Simulation summary

| Crystal | Space group | Case | Theory | Remark | Result |
|---|---|---|---|---|---|
| Pt2Ni2GeSi | P4mm, No. 99 | Pd_{Ni} center, on 1 of 8 sublattice sites | r2SCAN | - | density of states within about 0.4 eV of the Fermi level 0.196 states/eV per atom |
| MgMn2Pd5 | C2/m, No. 12 | Cd_{Pd} center (next to 2 Mg, 4 Mn and 6 Pd), on 1 of 20 sublattice sites | PBEsol | doubtful: it relaxed to a cell whose proportions differ from the given one's by over 8% | substitution energy 0.45 eV |
| Ni2Rh2Pd | Immm | - | HSE06 | doubtful: the cell isn't fully relaxed | volume 13.5 Å³ per atom |
| TiAu4Zn3 | P4/mmm, No. 123 | Ni_{Au} center, on 1 of 16 sublattice sites | r2SCAN | - | substitution energy 0.17 eV |
| TiPtCuAl | F-43m, No. 216 | (1 1 0)-oriented surface, d_slab = 4.3 Å | PBEsol | - | work function 4.52 eV |
| BaCuBSe3 | C2/m, No. 12 | (1 0 0)-oriented surface, d_slab = 10.3 Å | HSE12s+SOC | doubtful: the cells may differ in a second way, such as a distortion that only some of them made, so their differences needn't come from the stated change | electron affinity 2.60 eV |
| Ti2Pt3 | Fmmm | - | PBEsol | - | density of states within about 0.4 eV of the Fermi level 0.732 states/eV per atom |
| orthorhombic MnAl6 | - | Ag_{Al} center (site 2 of 3), on 1 of 24 sublattice sites | HSE06 | - | density of states within about 0.4 eV of the Fermi level 0.237 states/eV per atom |
| HfZrS2Se2 | C2/m | sheet, 5 layers | HSE03 | - | electron affinity 5.13 eV |
| In3Al2N2P3 | R3m, No. 160 | (11-20)-oriented surface, d_slab = 3.8 Å | rMS-RPBEl | - | electron affinity 3.48 eV |
| Sc2Pd2Ge | C2/c, No. 15 | Au_{Pd} center, on 1 of 12 sublattice sites | vdW-DF3-opt1 | - | density of states within about 0.4 eV of the Fermi level 0.578 states/eV per atom |
| Sr5Sn2 | C2/c | - | BEEF-vdW | - | density of states within about 0.4 eV of the Fermi level 0.566 states/eV per atom |
| KClF2 | R-3m | (11-20) surface, 6.5 Å film | r2SCAN | - | surface energy 0.19 J/m² |
| TiCoNiGa | F-43m, No. 216 | (1 1 0)-oriented surface, d_slab = 8.2 Å | AM05 | - | work function 4.14 eV |
| NaFeH3 | P63/mmc, No. 194 | (11-20)-oriented surface, d_slab = 5.0 Å | PBEsol | - | density of states within about 0.2 eV of the Fermi level 0.451 states/eV per atom; spin polarisation near the Fermi level -66.14 %; largest spin moment on one atom 1.598 μB |
| NbCoTe2 | P3m1, No. 156 | 2D slab, number of layers: 1 | HSE03 | doubtful | electron affinity 4.41 eV |